formula & space group & theory & compression modulus [GPa] \\
\hline
Sc3RhS6 & C2/c & r²SCAN+D4 & 66 \\
Ca6Au5Sb & Immm & DFT-r2SCAN & 52 \\